At the r²SCAN+rVV10 level, the reaction Cl* + H* → HCl(g) (recombinative desorption) at neighbouring atoms of two dimers in one row (Si-Cl and Si-H) on H-precovered Si(001)-(2×1), reaction site excepted, with one Sn atom in the subsurface directly under the site (in-plane supercell area 2.36 nm²) (remark: this method missed its lab check on barriers; a lower path may exist) shows an Ea of 2.98 eV, a reverse barrier from the adsorbed products of 0.09 eV and an overall reaction barrier, maximum energy rise from any state to a subsequent state, including product desorption of 3.14 eV.
At the r²SCAN+rVV10 level, the reaction SiCl2(g) → SiCl2* (addition to dangling bonds; the Si atom bridges the two sites) at the two atoms of one dimer (bare Si and bare Si) on clean Si(001)-(2×1) surface (in-plane supercell area 2.36 nm²) (remark: this method missed its lab check on barriers; no saddle was found) shows a ΔE‡ (from the start of the path) of 0.00 eV.
At the ωB97M-V//r²SCAN+rVV10 level, the reaction N-H* + AlH3(NMe3) → N-AlH2(NMe3)* + H2 (AlH3(NMe3) = trihydrido(trimethylamine)aluminium) on amorphous Si3N4, surface groups: 4.3 NH2/nm² + 4.3 NH/nm² (in-plane cell area 1.16 nm²) (remark: r2SCAN+rVV10 missed its lab check on barriers; its edge-sharing tetrahedra may be unusually reactive; one patch of a glass that a learned potential made; the slab has a lower form) shows a ΔE‡ (from the adsorbed state) of 1.47 eV and a ΔE‡ relative to the separated reactants of 0.32 eV.
According to HSE06-D3(BJ)//r²SCAN+rVV10, the ligand transfer F* + AlCl(CH3)2 → CH3* + AlFCl(CH3), which hands CH3 to a top Hf atom (originally bonded to 5 F and 1 O) on amorphous HfO2 surface with an F coverage of 6.7 nm⁻² (1.19 nm² slab cell) (remark: r2SCAN+rVV10 missed its lab check on barriers; one patch of a glass that a learned potential made; the barrier may be largely the molecule's release from another site; the surface is metastable, as it has a lower form) has a ΔE‡ relative to the adsorbed state of 1.02 eV, a saddle-point energy relative to the separated reactants of -1.03 eV, a reverse barrier from the adsorbed products of 0.40 eV and an overall activation energy with desorption included, taken as the largest climb from any state to a later one of 2.38 eV.
According to r²SCAN+rVV10, the reaction O-H* + EtI → O-C2H5* + HI (EtI = iodoethane) on amorphous Al2O3 with 7.2×10¹⁴ OH/cm² (in-plane cell area 1.11 nm²) (remark: this method missed its lab check on barriers; one patch of a glass that a learned potential made; other bonds change too; the slab has a lower form) has a ΔE‡ (from the adsorbed state) of 0.85 eV, a ΔE‡ relative to the separated reactants of 0.20 eV and a largest barrier from a minimum on the path itself of 1.10 eV.
According to r²SCAN+rVV10, the reaction MoO2Cl2 → MoO2Cl* + Cl* at a full inhibitor layer of thiophene (bound by thiophene → C4H3S* + ½ H2; 3.9 per nm²), less one molecule per cell, on bare (100) face of TiN (in-plane cell area 1.78 nm²) (remark: not checked against measurements; the inhibitors move aside, over an unknown barrier) has a ΔE‡ (from the adsorbed state) of 0.80 eV.
At the rev-vdW-DF2//r²SCAN+rVV10 level, the reaction O-Hf(NEtMe)3* + H2 → O-HfH(NEtMe)2* + HNEtMe (co-reactant's ligand exchange; following O-H* + Hf(NEtMe)4 → O-Hf(NEtMe)3* + HNEtMe; the grafted Hf is bonded to one O and one OH of the surface) on α-cristobalite SiO2(101) with 4.9 single Si-OH groups per nm² (in-plane supercell area 1.63 nm²) (remark: r2SCAN+rVV10 missed its lab check on barriers; a lower path may exist) shows a transition-state energy relative to the adsorbed state of 1.10 eV, a ΔETS with reactants at infinite separation as reference of 1.00 eV, a reverse barrier from the adsorbed products of 0.62 eV and an overall reaction barrier, maximum energy rise from any state to a subsequent state, including product desorption of 1.15 eV.
At the RPBE//r²SCAN+rVV10 level, the reaction Ge-H* + SiMe3(NMe2) → Ge-SiMe3* + HNMe2 (ligand exchange on a hydrogen-ended surface) on Ge(100)-(2×1) with H-Ge-Ge-H surface dimers (in-plane supercell area 1.28 nm²) (remark: not checked against measurements) shows a transition-state energy relative to the adsorbed state of 1.08 eV, a ΔETS with reactants at infinite separation as reference of 1.40 eV, a reverse barrier from the adsorbed products of 1.13 eV and an overall reaction barrier, maximum energy rise from any state to a subsequent state, including product desorption of 1.40 eV.
At the RPBE//r²SCAN+rVV10 level, the reaction SiH4(g) → SiH3* + H* (dissociative adsorption; SiH3 goes to the As atom and H to the Ga atom) at the two atoms of one dimer (bare Ga and bare As) on clean GaAs(001)-c(4×4)α surface (the block's central dimer, A_cell = 1.28 nm²) (remark: r2SCAN+rVV10 missed its lab check on barriers) shows a transition-state energy relative to the adsorbed state of 1.06 eV, a ΔETS with reactants at infinite separation as reference of 1.19 eV, a reverse reaction barrier of 1.10 eV and an overall barrier height, largest energy difference between any state and a later, higher one of 1.19 eV.
At the r²SCAN+rVV10 level, the reaction MoO2Cl2 → MoO2Cl* + Cl* (dissociative adsorption) on clean (110) surface of Cu (in-plane supercell area 1.08 nm²) (remark: this method missed its lab check on barriers; no saddle was found) shows a ΔE‡ (from the start of the path) of 0.00 eV.
According to rev-vdW-DF2//r²SCAN+rVV10, the etch step *MoOCl3 + *Cl → MoOCl4(g) (the Mo is an adatom, and takes Cl from the terrace) on Mo(110) with its terrace covered by 5.4 Cl per nm² (1.12 nm² slab cell) (remark: not checked against measurements; its electronic state is in doubt; the saddle may be that of another motion) has an Ea of 0.84 eV and a reverse barrier from the adsorbed products of 0.00 eV.
At the PBE0-D3(BJ) on r²SCAN+rVV10 geometries level, the reaction Si-O + NH3 → Si-NH2 + H-O of one molecule with one Si-O bond in amorphous-phase Al2SiO5 (at the bond with the most stable TS found) (remark: barely checked against measurements; a learned potential made the glass; probably about 0.2 eV too low, to judge by coupled cluster on molecules; the search is unsure in glasses with a metal; the attacked bond doesn't fully break; includes the molecule's move from another atom, where it may react more easily) shows a ΔE‡ relative to the molecule's lowest minimum beside the bond of 1.21 eV.